Simulation summary

formula, system, theory, remark, result
free-standing (101) slab of polar orthorhombic (Pca21) Hf0.5Zr0.5O2 with 6 cation layers, "polar c axis, alternating Hf/Zr planes, (1×2) surface cell, 1 O²⁻ added to the positive face and as many removed from the negative face per 74 Å²", HSE06 on r²SCAN+rVV10 geometries, not checked against measurements, "surface energy per unit area (mean of both faces) 1.66 J m-2; relative energy with the bulk monoclinic (P21/c) phase set to zero 702.0 meV per cation; polymorph energy of the bulk from which the slab was cut, measured from the monoclinic (P21/c) bulk 66.5 meV per cation; (E − E_bare)/N for N charge pairs placed on the film's surfaces -0.388 eV; vacuum level offset ΔE_vac (positive polar face minus negative polar face) 0.65 eV; ΔIP vs. bare film (bulk VBM reference, mean of both surfaces) -0.21 eV"
a free-standing (001) film of 12 cation layers cut from polar orthorhombic (Pca21) ZrO2, "polar axis c, with 1 × (OH⁻ added on the positive face and H⁺ added on the negative face) per 27 Å² cell", r²SCAN+rVV10, not checked against measurements, "surface energy per unit area (mean of both faces, relative to the crystal and free H2O at 0 K) 1.42 J m-2; ΔE vs. bulk m-phase (P21/c) and free H2O at 0 K 231.9 meV per cation; polymorph energy of the bulk from which the slab was cut, measured from the monoclinic (P21/c) bulk 34.8 meV per cation"
isolated slab with 8 metal-atom layers built from bulk P42/nmc HfO2 in the (110) orientation, "3.6 x 3.6 x 5.2 Å reference cell for hkl, uncovered surfaces", HSE06 on r²SCAN+rVV10 geometries, not checked against measurements; it may have no barrier to the lower form; only metastable, surface energy per unit area (mean of both faces) 1.72 J m-2; relative energy with the bulk monoclinic (P21/c) phase set to zero 502.6 meV per cation; size of the vacuum-level shift from one face to the other 0.01 eV